DFT results

monoclinic Sc2Ti2O7 (space group C2/m), +1.5% isotropic strain within the (010) plane
functional: DFT (r2SCAN)
maximum first-shell Sc–neighbour separation r_max: 2.199 Å
out-of-plane strain normal to (010): -1.828 %

monoclinic ScInN2 (space group C2/m), under uniaxial strain of +1.2% in the [001] direction
functional: DFT-PBE
maximum first-shell Sc–neighbour separation r_max: 2.331 Å
mean lateral strain ε_lat: -0.283 %

monoclinic Sc2GaAl3N6 (space group Cm), under uniaxial strain of -0.5% in the [100] direction
functional: DFT-PBEsol
maximum first-shell Sc–neighbour separation r_max: 2.229 Å
mean lateral strain ε_lat: 0.130 %

orthorhombic Sc3CoC4 (space group Immm), under uniaxial strain of -2% in the [100] direction
functional: DFT (r2SCAN)
maximum first-shell Sc–neighbour separation r_max: 2.370 Å
mean lateral strain ε_lat: 0.495 %

Sc3V3Bi2 (space group Amm2)
functional: DFT-PBE
remark: doubtful
maximum first-shell Sc–neighbour separation r_max: 3.245 Å

Sc2PbS4 (space group Pnma), +1% uniaxial strain along [001]
functional: DFT-PBE
maximum first-shell Sc–neighbour separation r_max: 2.664 Å
mean lateral strain ε_lat: -0.335 %

orthorhombic LaScO3 (space group Pnma), -1% isotropic strain within the (001) plane
functional: DFT-PBEsol
maximum first-shell Sc–neighbour separation r_max: 2.099 Å
out-of-plane strain normal to (001): 0.845 %

ScPb2TaO6 (space group Amm2), +4.5% biaxial strain in the (100) plane
functional: DFT-PBE
maximum first-shell Sc–neighbour separation r_max: 2.339 Å
out-of-plane strain normal to (100): -2.929 %